Computed values

With BEEF-vdW on rescaled rev-vdW-DF2 geometries, we obtain for As_Ti in Ti(0001) (site depth 2.2 Å) (remark: the same calculation in rev-vdW-DF2 missed its lab check on pure metals; magnetic, but relaxed without spin) a substitution energy (As taken from gaseous AsH3 minus 3/2 H2, Ti returned to solid Ti) of -2.07 eV and a segregation energy (from the like site 4.5 Å deep, negative if this site is favored) of 0.31 eV. Calculations on the gas-phase ion-pair formation e⁻ + InH(NMe2) → In(NMe2)⁺ + H⁻ + e⁻ with r2SCAN-D4//ωB97X-D3(BJ) (remark: not checked against measurements) yield a thermochemical threshold energy at 0 K of 7.28 eV. With DD-RSH-CAM, we obtain for a C substitutional on Ge (C_Ge) in rutile germanium dioxide (remark: this charge state isn't settled) a distance from the C atom to its nearest neighbour, O (charge +4) of 1.28 Å, a displacement of the C atom from the lattice site (charge +4) of 1.03 Å, a distance from the C atom to its nearest neighbour, O (charge +1) of 1.28 Å, a displacement of the C atom from the lattice site (charge +1) of 1.09 Å, a distance from the C atom to its nearest neighbour, O (charge 0) of 1.27 Å and a displacement of the C atom from the lattice site (charge 0) of 1.08 Å. With r2SCAN + spin-orbit coupling + Boltzmann transport with a constant relaxation time, we obtain for tetragonal Ca4In2N (#141) (r2SCAN structure) (remark: the same calculation in r2SCAN missed its lab check on Hall coefficients for a constant mean free path; so anisotropic that a polycrystal's value can lie far from the mean) an ordinary weak-field Hall coefficient at 295 K (negative if electron-like) (field along a) of 12.1 ×10⁻¹⁰ m³/C, an ordinary weak-field Hall coefficient at 295 K (negative if electron-like) (field along c) of 3.31 ×10⁻¹⁰ m³/C and an ordinary weak-field Hall coefficient at 295 K (negative if electron-like) (averaged over directions) of 9.17 ×10⁻¹⁰ m³/C. Calculations on interstitial H in amorphous In-Ga-Zn oxide (In:Ga:Zn = 1:1:2) (162-atom sample no. 8) with HISS (remark: a learned potential made the glass; the activation energy is too high, to judge by measurements) yield a long-range migration barrier from the deepest site (charge +1) of 1.22 eV. Calculations on the gas-phase dissociation InMe3(NMe3) → InMe2(NMe3) + CH3 with r2SCAN-D4//ωB97X-D3(BJ) (remark: not checked against measurements) yield a bond dissociation energy at 0 K of 2.55 eV. Calculations on the gas-phase reaction TaCl5(C2H4) → TaCl5 + C2H4 with CCSD(T)//PBE0-D3(BJ) (remark: not checked against measurements) yield a bond dissociation enthalpy at 298 K of 25.0 kJ/mol. With DFT (r2SCAN), we obtain for wurtzite GaN, 180° domain wall, (10-10) wall plane (the zigzag inversion boundary IDB*, at +2% biaxial strain across the polar axis) (remark: not checked against measurements) a wall energy of 286.5 mJ/m², a barrier for the whole wall to move one step of 475.6 mJ/m² and a change in polarization across the wall of 252.7 μC/cm². Calculations on dissolved Si in TiC (Fm-3m) (rich limits set by the pure elements or spontaneous vacancies, ignoring other compounds) with DFT (r2SCAN) (remark: this method missed its lab check; this route is in doubt) yield an equilibrium activation energy of diffusion by Ti vacancies, from its most stable site (Ti-rich) of 9.47 eV and an equilibrium activation energy of diffusion by Ti vacancies, from its most stable site (C-rich) of 8.26 eV. With ωB97M-V//ωB97X-D3(BJ), we obtain for the gas-phase dissociation MgH(iPr)⁺ → MgH⁺ + iPr (remark: not checked against measurements) a dissociation energy at 0 K of 1.53 eV. With DLPNO-CCSD(T)/CBS//B3LYP-D4 plus ωB97M-V/SMD solvation with no outer waters and a literature proton hydration energy, we obtain for the ionization equilibrium [Ir(OH)2(H2O)4]⁺ ⇌ H⁺ + [Ir(OH)3(H2O)3] in aqueous media (remark: the same calculation in ωB97M-V/SMD missed its lab check; the method's mean absolute error on like measurements is 4.4 log units) a pKa at 25 °C of 6.3. Calculations on C diffusing outward at the Pd(100) surface (1.6 C atoms/nm², from its most stable site 2.15 to 4.3 Å deep to that up to 2.15 Å deep) with RPBE + harmonic transition-state theory on rescaled rev-vdW-DF2 geometries and vibrations yield a log10 of the rate constant in s⁻¹ (200 °C) of 1.6, a log10 of the rate constant in s⁻¹ (300 °C) of 3.6 and a log10 of the rate constant in s⁻¹ (400 °C) of 5.0.